{"formula": "Si2 Ti1 Zr1", "sg": "Pmc2_1, no. 26", "xc": "PET-OMat-S (machine-learned potential)", "lowest optical phonon at the zone centre (negative if imaginary) [cm⁻¹]": 144.7}
{"formula": "Bi1 Sb3 Se2 Te4", "sg": "Cm, no. 8", "xc": "PET-OMAD-S (machine-learned potential)", "lowest optical phonon at the zone centre (negative if imaginary) [cm⁻¹]": 37.25}
{"formula": "LaSi2TaO8", "sg": "I-4m2", "xc": "DFT (PBEsol)", "lowest optical phonon at the zone centre (negative if imaginary) [cm⁻¹]": 86.92, "mean electronic relative permittivity": 4.292}
{"formula": "MoSeTe", "sg": "P63mc", "xc": "MACE-MPA-0+D3(BJ) (machine-learned potential)", "lowest optical phonon at the zone centre (negative if imaginary) [cm⁻¹]": 21.10}